Simulation summary

1. m-ZrO₂, Au-on-Zr substitution, spin state with total moment 0 μB for defect charge -1 and 1 μB for defect charge -2: HSE06 + one-dimensional multiphonon theory (remark: the host also self-traps holes; other routes probably dominate; such values missed their lab check badly, and real capture can be far faster) hole-capture cross section of the -2 charge state at 300 K, direct multiphonon process 3.8e-23 cm², hole-capture cross section of the -2 charge state at 150 K, direct multiphonon process 5.9e-24 cm², hole-capture cross section of the -2 charge state at 450 K, direct multiphonon process 4.2e-22 cm², hole trapping coefficient at 300 K via direct multiphonon emission, trap charge state -2 prior to capture 2.5e-16 cm³/s, Ea(σp) near 300 K, q = -2 before capture 0.13 eV
2. alpha-quartz GeO2 in P3121, N on O's site, net spin 1 μB at charge 0 and 0 μB at charge -1: r2SCAN + one-dimensional multiphonon theory with HSE06 coupling (remark: from an extrapolated curve; other routes probably dominate; such values missed their lab check badly, and real capture can be far faster) hole-capture cross section of the -1 charge state at 300 K, direct multiphonon process 3e-19 cm²
3. bixbyite In₂O₃, Ag-on-In substitution, 6-fold O-coordinated In site, mean distance 2.19 Å, total magnetic moment 1 μB for q = +1 and 0 μB for q = 0, metastable configuration for q = +1: HSE06 + one-dimensional multiphonon theory (remark: the host also self-traps holes; from an extrapolated curve; such values missed their lab check badly, and real capture can be far faster) hole-capture cross section of the 0 charge state at 300 K, direct multiphonon process 1.3e-15 cm², hole-capture cross section of the 0 charge state at 150 K, direct multiphonon process 2e-15 cm², hole-capture cross section of the 0 charge state at 450 K, direct multiphonon process 9.9e-16 cm², hole trapping coefficient at 300 K via direct multiphonon emission, trap charge state 0 prior to capture 7e-09 cm³/s, Ea(σp) near 300 K, q = 0 before capture -0.02 eV
4. 4H-SiC, Cl-on-C substitution adjacent to a C self-interstitial, h configuration on the C sublattice, M(q = 0) = 1 μ_B, M(q = -1) = 0 μ_B: r2SCAN + one-dimensional multiphonon theory with HSE06 coupling (remark: it has rearranged away from the named sites; such values missed their lab check badly, and real capture can be far faster) direct nonradiative multiphonon electron capture cross section at T = 300 K, initial charge state 0 6.8e-15 cm²
5. β-Si₃N₄, O interstitial defect adjacent to an O interstitial defect, total spin moment of 0 μB in the 0 charge state and 1 μB in the -1 charge state, with a metastable structure in the -1 charge state: HSE06 + one-dimensional multiphonon theory (remark: a lower electronic state was found; near or past the s-wave limit, so it only shows fast capture; depends on where the coupling is taken; such values missed their lab check badly, and real capture can be far faster) hole-capture cross section of the -1 charge state at 300 K, direct multiphonon process 1.8e-14 cm², hole-capture cross section of the -1 charge state at 150 K, direct multiphonon process 2.4e-14 cm², hole-capture cross section of the -1 charge state at 450 K, direct multiphonon process 1.9e-14 cm², hole trapping coefficient at 300 K via direct multiphonon emission, trap charge state -1 prior to capture 2.1e-07 cm³/s, Ea(σp) near 300 K, q = -1 before capture 0.00 eV
6. GaP, As-on-Ga substitution, spin state with total moment 0 μB for defect charge +2 and 1 μB for defect charge +1: HSE06 + one-dimensional multiphonon theory (remark: the same atoms are lower as another defect; other routes probably dominate; depends on where the coupling is taken; such values missed their lab check badly, and real capture can be far faster) hole-capture cross section of the +1 charge state at 300 K, direct multiphonon process 6.6e-22 cm², hole-capture cross section of the +1 charge state at 150 K, direct multiphonon process 2e-23 cm², hole-capture cross section of the +1 charge state at 450 K, direct multiphonon process 7.3e-21 cm², hole trapping coefficient at 300 K via direct multiphonon emission, trap charge state +1 prior to capture 9.5e-15 cm³/s, Ea(σp) near 300 K, q = +1 before capture 0.15 eV
7. GaN, P-on-N substitution adjacent to a Ga self-interstitial, total spin moment of 0 μB in the +3 charge state and 1 μB in the +2 charge state, with a metastable structure in the +3 charge state: DD-r2SCAN + one-dimensional multiphonon theory with HSE06 coupling (remark: one charge is never the lowest (negative U); the repulsion is overstated; depends on where the coupling is taken; such values missed their lab check badly, and real capture can be far faster) hole-capture cross section of the +2 charge state at 300 K, direct multiphonon process 8.1e-24 cm²
8. HfZrO₄ in Pc, N interstitial defect, total spin moment of 0 μB in the +5 charge state and 1 μB in the +4 charge state, with a metastable structure in the +4 charge state: DD-r2SCAN + one-dimensional multiphonon theory with HSE06 coupling (remark: one charge is never the lowest (negative U); an unsure charge correction; the carrier changes its orbital on the way; one vibration describes it poorly; a lower structure may be missing; from an extrapolated curve; other routes probably dominate; near or past the s-wave limit, so it only shows fast capture; such values missed their lab check badly, and real capture can be far faster) direct nonradiative multiphonon electron capture cross section at T = 300 K, initial charge state +5 3.4e-14 cm²